Simulation summary

According to DFT-r2SCAN, O solute at the Σ9 (111)/(-1-15)[1-10] asymmetric tilt GB in fcc Cu (areal solute density 1/1.00 nm⁻²) (remark: not checked against measurements) has an energy change on moving the solute from an interstitial site in bulk Cu to its most stable site on either fracture surface of -2.32 eV.
According to DFT-r2SCAN, B at the coincidence interface of Cu(111) with Ru(0001) (one solute atom per 0.72 nm², matched at 13:12 surface cells, rotated by 16.1°, Ru strained by -2.7% and -2.7%) (remark: not checked against measurements; an idealized interface, with no sites tried inside the Ru; the conductor would break within itself first) has an interstitial-solute segregation energy to the Cu fracture surface from bulk copper (negative for favorable segregation) of -0.33 eV.
At the DFT-r2SCAN level, O segregant at the N-terminated Cu(111)/WC-type TaN(0001) coincidence interface (one solute per 0.66 nm² of interface, lattice-matched at 4:3 surface cells with a 30° twist, mismatch strain of -0.6% and -0.6% taken up by TaN) (remark: not checked against measurements; an idealized interface, with no sites tried inside the TaN; the fracture surfaces are metastable; the host has moments that may be an artifact) shows an E_FS^seg, bulk Cu interstitial site to TaN fracture surface (negative if bound) of -3.69 eV.